Simulation summary

- WPd2Pt (I4/mmm), (001) in-plane biaxial strain of +4.5%: SCAN calculated Eg 0.00 eV
- CaAgBi (P4/nmm): DFT (PBEsol) lowest q = 0 optical phonon frequency ν_opt (minus sign if imaginary) 39.58 1/cm
- ordered Sn0.2Si0.8 (I4_1/amd): r2SCAN meta-GGA C33 138.8 GPa, C44 65.12 GPa, VRH Poisson's ratio 0.225, empirically estimated Vickers hardness 8.301 GPa, aggregate compressional wave velocity VP 6.776 km/s, polycrystalline transverse sound velocity 4.037 km/s
- Sc2PtAl4Ge2 (I4/mmm): r2SCAN meta-GGA atomic volume 17.9 Å³ per atom
- SrMg2Au2Sn2 (R-3m): r2SCAN meta-GGA E_f -0.56 eV atom⁻¹
- Ca3NbAu4 (P4/mmm): r2SCAN meta-GGA E_f -0.52 eV atom⁻¹
- Hf3NbCN3 (Amm2), (001) in-plane biaxial strain of -1.5%: r2SCAN meta-GGA atomic volume 11.3 Å³ per atom
- Ag6AsPS8 (Pm), constrained to the Ag6AsPSe8 lattice: evGW@r²SCAN calculated Eg 1.95 eV
- SrRu2Sn2 (I4/mmm): DFT (PBEsol) C33 121.8 GPa, C44 26.73 GPa, VRH Poisson's ratio 0.339, aggregate compressional wave velocity VP 4.074 km/s, polycrystalline transverse sound velocity 2.010 km/s, elastic Debye temperature θD 238.4 K
- VNbMoRu3 (P4mm): r2SCAN meta-GGA E_f -0.15 eV atom⁻¹
- TiGeSe (P4/nmm): PET-OMAD-S (machine-learned potential) E_f -0.87 eV atom⁻¹
- Ca3Mg2Cu2P4 (P-3m1): PBE0 energy at which optical absorption first reaches 10 per micrometre 3.209 eV, spectral reflectance at 589 nm 25.74 %, index of refraction n for 589 nm light 3.060, extinction coefficient at 589 nm 0.000, index of refraction n for 193 nm light 2.418, extinction coefficient at 193 nm 2.093